Calculated properties

- SiH3OC(CH3)(CHC(CH3)(O)) on Mo(321): rev-vdW-DF2 (remark: a lower, chelated state may have been missed; some starts fell apart, so it may be short-lived) shortest C-Mo distance (adsorbate C, surface Mo) 2.34 angstrom, shortest O-Mo distance (adsorbate O, surface Mo) 1.95 angstrom, shortest Si-Mo distance (adsorbate Si, surface Mo) 2.48 angstrom, shortest H-Mo distance (adsorbate H, surface Mo) 1.81 angstrom, longest C-C bond length in the adsorbate 1.51 angstrom, longest C-O bond length in the adsorbate 1.40 angstrom